First-principles data

According to GW (G₀W₀@r²SCAN), LaAuSe2 (space group C2/m) (on the lattice of LaAuS2) has a computed band gap of 2.01 eV.
According to HSEsol, CsAgTe (space group P63/mmc) has a computed band gap of 1.38 eV.
According to HSE, Cu4S3O (space group I-42m) has a computed band gap of 0.00 eV.
At the HISS level, Ga7NAs6 (space group R3) (on the lattice of Al7NAs6) shows a computed band gap of 1.59 eV.